As4Ca2Cu3Mg (C222, orthorhombic), substitutional Ag impurity at the Cu site (Ag_{Cu}) (4-fold site), sublattice concentration 1/9 / DFT-PBEsol / substitution energy -0.11 eV
wurtzite-stannite Cu2HgSe4Si, substitutional Te impurity at the Hg site (Te_{Hg}), sublattice concentration 1/4 / DFT (LDA) (remark: doubtful: it includes the strain energy of another functional's geometry) / substitution energy 1.88 eV
manganese antimony telluride (P-1, triclinic), substitutional In impurity at the Mn site (In_{Mn}) (site 2 of 2), sublattice concentration 1/4 / MACE-MPA-0 (machine-learned potential) (remark: not the ground state) / substitution energy -0.20 eV
AuPSr (P-6m2, hexagonal), substitutional Ag impurity at the Sr site (Ag_{Sr}) (site 1 of 2), sublattice concentration 1/12 / r²SCAN+SOC (remark: doubtful: it includes the strain energy of another functional's geometry) / substitution energy 3.42 eV
CoIn8 (P31m), Pb substituting for In (next to 9 In), 1 in 24 / DFT-HSE06 / substitution energy 0.12 eV
Al12W (Im-3, cubic), substitutional Cd impurity at the W site (Cd_{W}), sublattice concentration 1/4 / DFT-PBEsol (remark: doubtful) / substitution energy 1.97 eV
GeSi2Sn (P2/m, monoclinic), substitutional Sb impurity at the Si site (Sb_{Si}) (next to 1 Ge and 3 Si), sublattice concentration 1/16 / DFT-r2SCAN (remark: doubtful) / substitution energy 0.39 eV
orthorhombic ruthenium diboride, substitutional C impurity at the B site (C_{B}), sublattice concentration 1/16 / DFT-HSE06 (remark: doubtful: it includes the strain energy of another functional's geometry) / substitution energy 2.19 eV
Al2GaInP4 (Amm2, orthorhombic), substitutional Pb impurity at the In site (Pb_{In}), sublattice concentration 1/4 / DFT-r2SCAN / substitution energy 1.99 eV
CrISe (P21/m, monoclinic), substitutional Sb impurity at the Se site (Sb_{Se}), sublattice concentration 1/8 / SevenNet-l3i5 (machine-learned potential) (remark: doubtful: it includes the strain energy of another functional's geometry) / substitution energy 1.60 eV
GaIrMgTi (F-43m, cubic), substitutional Ta impurity at the Ti site (Ta_{Ti}), sublattice concentration 1/16 / r²SCAN+rVV10 / substitution energy 1.75 eV
Ru3Sn7 (Im-3m, cubic), substitutional Al impurity at the Sn site (Al_{Sn}) (7-fold site), sublattice concentration 1/28 / DFT-r2SCAN (remark: doubtful) / substitution energy 0.01 eV